Compound & Symmetry & Functional & Resistivity × MFP, worst axis [×10⁻¹⁶ Ω m²] \\
\hline
Ag7Te3Se & Cm & r2SCAN+rVV10 & 48.4 \\